ordered Rb₁.₅Na₀.₅Te (space group Ibam, #72); HSE06; formation energy from the elements: -1.08 eV/atom
Li2Tl2GeTe4 (space group Fmm2); HSEsol; formation energy from the elements: -0.52 eV/atom
alpha2-Ti₃Ga; r2SCAN; formation energy from the elements: -0.35 eV/atom
MnNi₆As (space group P4/mmm, #123); r2SCAN; formation energy from the elements: -0.17 eV/atom
NbBr2Cl2 (space group Immm); HSE06+D3; formation energy from the elements: -1.22 eV/atom
Sr₆YAl(BO₃)₆ (space group R-3, #148); r2SCANh; formation energy from the elements: -3.17 eV/atom
ordered Mg₀.₇₅Zn₀.₂₅Te (space group P-43m, #215); HSEsol; formation energy from the elements: -0.90 eV/atom
KNb₂S₄ (space group Imm2, #44); r2SCAN; formation energy from the elements: -1.43 eV/atom
Sb₃TeS₂ (space group P-3m1, #164); r2SCAN+D4; formation energy from the elements: -0.16 eV/atom
CaLa2Bi2 (space group P4/mbm); r2SCAN; formation energy from the elements: -1.08 eV/atom
Sr₂CoTeO₆ (space group R-3, #148); r2SCAN+U; formation energy from the elements: -2.24 eV/atom
LiCaCl₃ (space group Cmc2₁, #36); HSE06+D3; formation energy from the elements: -2.42 eV/atom
Hf5Al2C3 (space group R-3m); r2SCAN; formation energy from the elements: -0.85 eV/atom
Ag2MgGeS4 (space group I-4); HSE06; formation energy from the elements: -0.65 eV/atom
Cs₂CeO₃ (space group Cmc2₁, #36); r2SCAN; formation energy from the elements: -2.52 eV/atom
Sc₂MnNi₃ (space group P6₃/mmc, #194); r2SCAN; formation energy from the elements: -0.43 eV/atom